Calculated properties

According to r2SCAN molecular dynamics, the recoil ejection of F from the surface of HF-modified Si(100) (5.1 HF nm⁻² added to the bare p(2×2) buckled-dimer surface) (outermost F atom with 1 F-Si bond to the surface, 7.753 eV recoil along the outward surface normal, 1.18 nm² cell, 0 K, single trajectory) has a magnetization integrated over the atomic spheres of the F at 6.31 fs of 0.00 μ_B, a magnetization integrated over the atomic spheres of the F at 13.71 fs of 0.00 μ_B, a magnetization integrated over the atomic spheres of the F at 22.51 fs of 0.00 μ_B, a magnetization integrated over the atomic spheres of the F at 33.01 fs of 0.40 μ_B, a magnetization integrated over the atomic spheres of the F at 46.51 fs of 0.49 μ_B and a magnetization integrated over the atomic spheres of the F at 61.51 fs of 0.53 μ_B.
According to r2SCAN molecular dynamics, the recoil ejection of F from the surface of H/Si<sub>0.5</sub>Ge<sub>0.5</sub>(100)-(2×1) (1 H per dimer atom) + HF (0.8 nm⁻²) (individual trajectory of fluorine recoiling perpendicularly outward from 0.76 Å below the slab's highest atom, initial kinetic energy 8.212 eV, 1 F–Si bond to the surface, 0 K, 1.22 nm² cell) has a magnetization integrated over the atomic spheres of the F at 6 fs of 0.00 μ_B, a magnetization integrated over the atomic spheres of the F at 12.54 fs of 0.00 μ_B, a magnetization integrated over the atomic spheres of the F at 18.66 fs of 0.00 μ_B, a magnetization integrated over the atomic spheres of the F at 27.06 fs of 0.00 μ_B, a magnetization integrated over the atomic spheres of the F at 37.56 fs of 0.32 μ_B and a magnetization integrated over the atomic spheres of the F at 49.56 fs of 0.42 μ_B.